formula  space group  system  functional  remark  a_iso(⁶⁷Zn) [MHz]  Zn-67 anisotropic HFCC A_dip (A∥ = A_iso + 2A_dip) [MHz]
rutile tin dioxide  P42/mnm  Zn on the Sn site, charge +1, spin 3/2, about Cs symmetry, nucleus: Zn with 3 O at 1.94 to 1.95 Å, part of the defect, 2.36 Å from the atom with the most spin  r2SCAN on HSE06 geometries  a lower, rearranged state exists; the isotropic part lacks core polarization  -7.37  0.89
B4 zinc oxide  -  Te on the O site, charge +1, spin 1/2, about C1 symmetry, nucleus: Zn with 3 O at 1.93 to 1.94 Å and 1 Te at 2.53 Å, 2.53 Å from the atom with the most spin  PBEsol on HSE06 geometries  the isotropic part lacks core polarization  -5.70  3.31
InGaZnO4 (IGZO)  P2/m  N on the O site adjacent to N on the O site, Ga and Zn ordered in rows, charge +2, spin 1, on the O site with 2 Ga and 2 Zn at a mean 1.99 Å and the O site with 3 In and 1 Zn at a mean 2.12 Å, about C1 symmetry, nucleus: Zn with 3 O at 1.96 to 2.00 Å and 1 N at 2.08 Å, 2.83 Å from the atom with the most spin  r2SCAN on HSE06 geometries  the ground state is unsure; the isotropic part lacks core polarization  31.6  2.77
monoclinic zirconium dioxide  -  Zn on the Zr site, charge -1, spin 1/2, about C1 symmetry, nucleus: Zn with 3 O at 2.00 to 2.05 Å, part of the defect, 2.6 Å from the atom with the most spin  HSE06  this charge is never the stable one; the isotropic part lacks core polarization  -12.5  0.96
bixbyite indium(III) oxide  -  Zn on the In site adjacent to Ge on the In site, charge +1, spin 1/2, on the In site with 6 O at a mean 2.18 Å and the In site with 6 O at a mean 2.19 Å, about C1 symmetry, nucleus: Zn with 5 O at 2.04 to 2.19 Å, part of the defect, 2.19 Å from the atom with the most spin  PBEsol on HSE06 geometries  a lower, rearranged state exists; the isotropic part lacks core polarization  -30.1  -6.49
beta-silicon carbide  -  Zn on the Si site, 3C polytype, charge -1, spin 1/2, about C3v symmetry, nucleus: Zn with 4 C at 2.01 to 2.19 Å, part of the defect, 2.19 Å from the atom with the most spin  PBEsol on HSE06 geometries  the isotropic part lacks core polarization  -11.3  10.4
α-aluminum oxide  -  H interstitial adjacent to Zn on the Al site, charge +2, spin 1, about C1 symmetry, nucleus: Zn with 3 O at 1.86 to 1.89 Å, part of the defect, 3.12 Å from the atom with the most spin  r2SCAN on HSE06 geometries  the isotropic part lacks core polarization  0.23  0.06
wurtzite aluminum nitride  P63mc  Zn on the Al site adjacent to Y on the Al site, charge 0, spin 1/2, about Cs symmetry, nucleus: Zn with 4 N at 1.97 to 2.07 Å, part of the defect, 2.07 Å from the atom with the most spin  PBEsol on HSE06 geometries  the isotropic part lacks core polarization  -14.8  3.84